Simulation summary

crystal; space group; theory; result
Sr2PtO4; Cmmm; r²SCAN+D3(BJ)-ATM; static dielectric constant ε_0 10
Ni5GeSn; P4/mmm; PET-OMat-S (machine-learned potential); "shear modulus (VRH average) 57.78 GPa; E_Hill 153.6 GPa; elastic stiffness constant C11 193.9 GPa; elastic stiffness constant C12 113.5 GPa; elastic stiffness constant C13 133.2 GPa; elastic stiffness constant C33 207.3 GPa"